InNaSeS [No. 160] by r2SCAN+rVV10 -> density 4.67 g/cc, decomposition energy ΔE_d (compound minus competing phases) 9 meV/atom, cohesive energy per atom 3.45 eV atom⁻¹
CuBF5 [No. 15] by r2SCAN+U+rVV10 (remark: without LO-TO splitting) -> highest-frequency Γ mode without LO–TO splitting 1111 1/cm
Ag2HgZn2 [I4mm] by r2SCAN+rVV10 -> theoretical electronic band gap 0.00 eV
Ta4CN3 [P-6m2], (11-20) surface by r2SCAN -> surface energy per unit area 2.95 J m⁻²